First-principles data

Compound  Space group  System  Method  Remark  Substitution energy E_sub [eV]
ilmenite-type MgGeO3  R-3  In substituting for Mg, 1 in 8  DFT-r2SCAN  -  5.52
AgZn2AlTe4  I-42m  gallium on the aluminum site (Ga_Al), 1 in 4  DFT-HSE06  doubtful: it includes the strain energy of another functional's geometry  0.38
wurtzite ZnSe  -  silver on the zinc site (Ag_Zn), 1 in 18  DFT-r2SCAN  -  2.21
Cd3ZnTe4  Pm  indium on the cadmium site (In_Cd) (site 1 of 3), 1 in 12  DFT-PBEsol  doubtful  0.87
EuRhAl4Si2  P4/mmm  Ru substituting for Rh, 1 in 4  MACE-MPA-0 (machine-learned potential)  -  0.88
Sr3Pt7Zn2  C2/m  Ga substituting for Zn, 1 in 6  DFT-r2SCAN  -  -0.40
Na3Sn2F6Cl  R-3c  Pb substituting for Na (site 2 of 2), 1 in 6  DFT-PBEsol  -  3.21
CaMgAl4  F-43m  Y substituting for Ca, 1 in 8  DFT-HSE06  doubtful: it includes the strain energy of another functional's geometry  -0.85
orthorhombic SrCuO2  -  yttrium on the strontium site (Y_Sr), 1 in 8  SevenNet-0 (machine-learned potential)  -  -1.65
PdSeO3  -  phosphorus on the oxygen site (P_O) (3-fold site) in a sheet, 1 in 18  DFT-PBEsol  -  0.60
YCu2O4  I41/a  lutetium on the yttrium site (Lu_Y), 1 in 4  DFT-r2SCAN  -  0.18
γ-MoC  P-6m2  Zr substituting for Mo, 1 in 18  DFT-HSE06  -  1.08
Rh3Ni2CuAl6  C2/m  silver on the rhodium site (Ag_Rh) (site 1 of 2), 1 in 9  DFT-r2SCAN  -  2.48
Sc4AsSb3  Cmmm  bismuth on the arsenic site (Bi_As), 1 in 4  DFT-HSE06  doubtful: it includes the strain energy of another functional's geometry  1.33
Pd4Cu3As  I4/mmm  P substituting for As, 1 in 4  N12  doubtful: it includes the strain energy of another functional's geometry  -0.14
SrTaNO2  I4cm  sulfur on the nitrogen site (S_N), 1 in 8  DFT-HSE06  -  0.59
In4P3As  P3m1  silicon on the arsenic site (Si_As) (site 1 of 2), 1 in 6  optPBE-vdW  doubtful: it includes the strain energy of another functional's geometry  1.40
TiIrSi  Pnma  Sc substituting for Ti, 1 in 8  PET-OMat-S (machine-learned potential)  -  -0.27
double perovskite Sr2AlTaO6  -  zinc on the tantalum site (Zn_Ta), 1 in 4  WC  -  11.10
Ti6ZnBi  Pm-3  indium on the bismuth site (In_Bi), 1 in 4  rev-vdW-DF2  doubtful: it includes the strain energy of another functional's geometry  -0.46
Ti2NbSn  P42/mmc  Ge substituting for Sn, 1 in 8  DFT-HSE06  -  -0.58
Ti2CoGa  P4/mmm  ruthenium on the cobalt site (Ru_Co), 1 in 8  MACE-MPA-0 (machine-learned potential)  -  -0.39
Ti4AuInC2  P-6m2  aluminum on the indium site (Al_In), 1 in 4  r2SCAN-L  doubtful: it includes the strain energy of another functional's geometry  -0.09
r-TiAl2  -  tungsten on the titanium site (W_Ti), 1 in 8  rev-vdW-DF2  doubtful: it includes the strain energy of another functional's geometry  1.45